DFT results

According to HSE06-D3(BJ)//r²SCAN+rVV10, the reaction Hf(NMe2)4 → HfC8H24N4(H)* (in which the surface's O-H bond parts, with what it took from the surface in brackets; Hf(NMe2)4 = tetrakis(dimethylamido)hafnium) at a full inhibitor layer of pinacolborane (bound by HBpin + H* → BC6H12O2* + H2; 3.3 per nm²) on OH-terminated amorphous HfO2 (6.7 OH nm⁻²) (supercell area of 1.19 nm²) (remark: not checked against measurements; one patch of a glass that a learned potential made) has an adsorbed-product state energy with respect to the isolated reactants of 1.66 eV.
According to optB88-vdW//r²SCAN+rVV10, the reaction Ta(NtBu)(NMe2)3 → C10H26N4Ta* + H* (by C-H scission; Ta(NtBu)(NMe2)3 = (tert-butylimido)tris(dimethylamido)tantalum) at a full inhibitor layer of aniline (bound by aniline → C6H6N* + ½ H2; 5.4 per nm²), less one molecule per cell, on clean (111) facet of Cu (supercell area of 1.48 nm²) (remark: not checked against measurements; a product has no bond to the surface, and might desorb) has an adsorbed-product state energy with respect to the isolated reactants of 0.03 eV.
At the r²SCAN+rVV10 level, the reaction MoO2Cl2 → MoO2Cl* + Cl* at a full inhibitor layer of iodoethane (bound by EtI → C2H5* + I*; 1.7 per nm²), less one molecule per cell, on pristine TiN(100) (supercell area of 1.78 nm²) (remark: not checked against measurements; its electronic state is in doubt) shows an adsorbed-product state energy with respect to the isolated reactants of -3.53 eV.
At the optB88-vdW//r²SCAN+rVV10 level, the reaction MoO2(acac)2 → MoO(acac)2* + O* (MoO2(acac)2 = bis(acetylacetonato)dioxomolybdenum) at a full inhibitor layer of aniline (bound by aniline → C6H6N* + ½ H2; 2.7 per nm²) on clean (110) facet of W (supercell area of 1.48 nm²) (remark: not checked against measurements) shows an adsorbed-product state energy with respect to the isolated reactants of -2.70 eV.
At the RPBE//r²SCAN+rVV10 level, the reaction CH3O3S* + H2O → MeSO3H + OH* at a full inhibitor layer of methanesulfonic acid (bound by MeSO3H → CH3SO3* + ½ H2; 5.7 per nm²) on clean (0001) facet of Ru (supercell area of 1.57 nm²) (remark: r2SCAN+rVV10 missed its lab check on layers' densities and losses; the reference surface relaxed to a lower form) shows an adsorbed-product state energy with respect to the isolated reactants of 0.73 eV, an overall reaction energy, separated reactants to separated products of 1.10 eV and a reaction energy for desorption of the gaseous product of 0.38 eV.
According to ωB97M-V//r²SCAN+rVV10, the reaction O-H* + HfCl4 → O-HfCl3* + HCl at a full inhibitor layer of (dimethylamino)trimethylsilane (bound by SiMe3(NMe2) + H* → SiC3H9* + C2H7N; 2.5 per nm²), less one molecule per cell, on (101) face of α-cristobalite (SiO2) bearing 4.9 single silanol groups per square nanometer (supercell area of 1.63 nm²) (remark: not checked against measurements) has an overall reaction energy, separated reactants to separated products of -0.29 eV.